Simulation summary

Q: What does PW6B95-D3(BJ)//ωB97X-D3(BJ) (ωB97X-V for some structures) give for gas-phase silyl group transfer between MoOF4 and SiH2Cl2 producing MoO(SiHCl2)F3 and HF (remark: not checked against measurements)?
A: The 298 K activation enthalpy for the singlet channel measured from the separated-reactant asymptote is 190.9 kJ/mol.

Task: estimate the CCSD(T)//ωB97X-D3(BJ) result for the gas-phase ligand exchange VOCl3 + (CH3)2NNH2 → VO(CH3N(CH3)NH)Cl2 + HCl (remark: the same calculation in ωB97M-V missed its lab check on activation energies; its basis overbinds saddles with such heavy atoms, so the barrier is probably too low).
Answer: 298 K activation enthalpy for the singlet channel measured from the separated-reactant asymptote -20.7 kJ/mol

Task: estimate the PW6B95-D3(BJ)//ωB97X-D3(BJ) result for the gas-phase ligand-exchange reaction TiH3Cl + SiH4 → TiH4 + SiH3Cl (remark: not checked against measurements; the saddle lies below the separated products).
Answer: 298 K activation enthalpy for the singlet channel measured from the separated-reactant asymptote 81.2 kJ/mol

Q: What does ωB97M-V//ωB97X-D3(BJ) give for the gas-phase protolysis GeH3OH + H2O → GeH2(OH)2 + H2 (remark: this method missed its lab check on activation energies)?
A: The 298 K activation enthalpy for the singlet channel measured from the separated-reactant asymptote is 156.6 kJ/mol.